DFT results

one-shot HSE06 on r2SCAN+rVV10 orbitals and geometries gives a free-standing (-111) slab of monoclinic (P21/c) HfO2 with 6 cation layers (bare slab, 1 Ca_Hf + 1 V_O per 44 Å² cell, Ca in the topmost cation layer) (remark: the same calculation in r2SCAN+rVV10 missed its lab check) a segregation energy from the film's middle (negative if favorable) of -2.195 eV per Ca.
one-shot HSE06 on r2SCAN+rVV10 orbitals and geometries gives a freestanding (100)-oriented film of rocksalt MgO (Fm-3m, 7 cation layers thick) (3×3 cell, bare, doped with 1 Ca for Mg per 79 Å² cell, dopants in the outermost cation layer) (remark: the same calculation in r2SCAN+rVV10 missed its lab check) a segregation energy from the film's middle (negative if favorable) of -1.096 eV per Ca.